Calculated properties

Within a collision-limit estimate on r2SCAN-D4//PBE0-D3(BJ) with Lindemann falloff, the gas-phase reaction CH3C(CH2)NCH2 → CH2CNCH2 + CH3 (remark: not checked against measurements) is found to have a log10(k_max / s⁻¹) at 300 °C in 100 Pa N₂, with k_max an upper bound on the rate constant of -9.7.

Within r2SCAN on r2SCAN+rVV10 geometries, a surface O atom (bonded to Al, and to Si of the adsorbate; accepting an H bond from O; 0.3 Å above the adsorbate-free surface's top heavy atom) beside the adsorbed product of the step O-H* + SiCl4 → O-SiCl3* + HCl on hydroxylated α-Al₂O₃(0001) (15.3 bridging OH/nm²) (0.73 nm⁻² coverage) (remark: the product may have lower forms) is found to have a Q_Bader of O (ground state) of -1.60 e and a final-state Bader charge of O, including the core-hole charge of -0.92 e.

Ge substituting for In at the (111) coherent twin boundary in indium arsenide (space group F4̄3m) (rotational twin, defect charge q = +1) was studied in r2SCAN meta-GGA (remark: not checked against measurements), where its dopant segregation energy at the site closest to the fault plane, taken from the side of the polar fault with the lower dopant energy, negative values meaning segregation is favored equals 0.024 eV and its minimum segregation energy over sites near the planar fault, for the side of the polar fault on which the defect has the lower energy, negative if bound to the fault equals -0.003 eV.

A surface Mg atom (bonded to 5 O, and to N of the adsorbate; 1.1 Å below the adsorbate-free surface's top heavy atom; one of 3 alike) beside the adsorbed product of the step OH* + aniline → NHPh* + H2O on hydroxylated (111) surface of MgO with a bridging OH coverage of 13.1 nm⁻² (1.09 nm⁻² coverage) was studied in HSE06 ΔSCF on r2SCAN+rVV10 geometries (remark: the product may have lower forms), where its XPS chemical shift of Mg 2p3/2 from the substrate component equals 0.12 eV.

Within r2SCAN-D4//ωB97X-D3(BJ), gaseous CMe2 (name: dimethylcarbon) (remark: this method's mean absolute error is over its lab check's limit; a ground state's spin is unsure) is found to have an electron affinity E(optimized neutral) − E(optimized anion) of 0.54 eV.

the fragmentation of adsorbed SiH₃SiH₂ into SiH₃ and SiH₂ adspecies on Si-terminated t-MoSi₂(112) was studied in rev-vdW-DF2 (remark: this method missed its lab check), where its forward activation barrier from the adsorbed reactant equals 0.59 eV.

Within r2SCAN meta-GGA, an O atom (bonded to 3 Ga; 3.85 Å from the defect) at an O vacancy (charge +2; the missing O was bonded to 4 Ga; nearest metals Ga at 1.9 Å, Ga at 2.1 Å, Ga at 2.4 Å, Ga at 2.6 Å and Ga at 3.1 Å) in a-Ga₂O₃ (remark: not checked against measurements; a learned potential made the glass; without the cell's charged background, about 0.2 eV higher per unit of positive charge; with the core hole its sign may differ) is found to have an initial-state O 1s core-level binding energy shift relative to the O average in the defect-free film of 0.54 eV and an O 1s binding energy shift in the initial-state approximation, relative to the same atom without the defect of 0.53 eV.

The reaction Ru(tmm)(CO)3 → Ru(tmm)(CO)2* + CO* (Ru(tmm)(CO)3 = tricarbonyl(trimethylenemethane)ruthenium) at a full inhibitor layer of 2,2,6,6-tetramethyl-3,5-heptanedione (enol) (bound by Hthd → C11H19O2* + ½ H2; 1.3 per nm²), less one molecule per cell, on clean Cu(111) (lateral cell area 1.48 nm², under 10 Pa of gas) was studied in transition-state theory on optB88-vdW//r2SCAN+rVV10 (remark: not checked against measurements; an unconfirmed saddle; the inhibitors move aside, over an unknown barrier; with estimated vibrations), where its Arrhenius Ea of the reaction from the adsorbed state at 250 °C equals 0.54 eV, its log10 of the rate constant from the adsorbed state in s⁻¹ at 250 °C equals 7.9, its log10 of the reverse rate constant in s⁻¹ at 250 °C equals 2.9 and its log10 of the forward turnover frequency in s⁻¹ at 250 °C, neglecting the reverse reaction equals 2.0.